MgZn2O3 (I4/mmm), +2.25% biaxial strain in the (001) plane by DFT (r2SCAN) -> strain energy per atom 7.280 meV atom⁻¹, mean in-plane normal stress in the tension-positive convention 5.137 GPa
montroydite (HgO) (Pnma), +2% biaxial strain in the (001) plane, other dimensions held by HSE06+D3 -> calculated min. direct gap 2.988 eV, mean in-plane normal stress in the tension-positive convention 1.786 GPa
Cs2Pd2PtSe4 (Fmmm), -0.75% biaxial strain in the (010) plane by hybrid DFT (HSE06) -> calculated VBM–CBM gap 1.9 eV
In6PSb5 (C222) by DFT (r2SCAN) (remark: doubtful: the gap is so narrow that the bands may be crossed or inverted) -> calculated min. direct gap 0.077 eV
WAlB4 (P6/mmm) by RPA@r²SCAN (remark: doubtful: it includes the strain energy of another functional's geometry) -> E_form -0.1 eV per atom
Ag2HgSiSeTe3 (Cm) by hybrid DFT (HSE06) -> density 6.208 g/cm³, nearest-neighbor distance averaged over all atoms 2.529 Å, unit-cell edge length a 8.905 Å, b lattice parameter 8.768 Å, c lattice constant 7.583 Å, conventional unit cell angle β 125.0 degrees
ordered MgSn0.5Si0.5As2 (I-4), on the lattice of Cd2SnSiAs4 by hybrid DFT (HSE06) -> calculated VBM–CBM gap 1.7 eV
V2In (I4/mmm) by hybrid DFT (HSE06) -> second-order elastic constant C13 91.81 GPa, second-order elastic constant C33 220.0 GPa, second-order elastic constant C44 116.5 GPa, Voigt-Reuss-Hill Poisson ratio ν_VRH 0.236, longitudinal wave velocity of the polycrystalline aggregate 6.034 km/s, transverse wave speed cT in a polycrystalline solid 3.547 km/s
CdSnPSb (I212121) by PET-OMAD-S (machine-learned potential) -> shear modulus (VRH average) 19.60 GPa, Hill Young's modulus EH 51.90 GPa, Voigt-Reuss-Hill Poisson ratio ν_VRH 0.324, longitudinal wave velocity of the polycrystalline aggregate 3.718 km/s, transverse wave speed cT in a polycrystalline solid 1.896 km/s, θD from elastic constants 205.3 K
Heusler YCu2In by DFT (PBEsol) -> electronic density of states near the Fermi level (within about 0.2 eV) 0.346 states/eV per atom, ⟨vF⟩ 6.579 10⁵ m/s
Sc2CuAgSn2S6 (Cm), +1% uniaxial strain along [100] by DFT (r2SCAN) (remark: without LO-TO splitting) -> highest optical phonon frequency at Γ 354 cm⁻¹
antiperovskite Co4N, -1.5% biaxial strain in the (111) plane by DFT (r2SCAN) -> lowest optical phonon frequency at Γ (imaginary shown as negative) 132.1 cm⁻¹
MoSTe (P-6m2) by r²SCAN+D3(BJ) -> average volume per atom 21 A^3/atom
HfCuZn4 (P6/mmm) by DFT (LDA) -> electronic density of states near the Fermi level (within about 0.2 eV) 0.396 states/eV per atom
ordered Cs0.5RbNa1.5Bi (R-3m) by PBEsol+D3(BJ) -> average volume per atom 40 A^3/atom
RhPt2Ga2 (P-3m1) by SevenNet-l3i5 (machine-learned potential) (remark: without LO-TO splitting) -> highest optical phonon frequency at Γ 210 cm⁻¹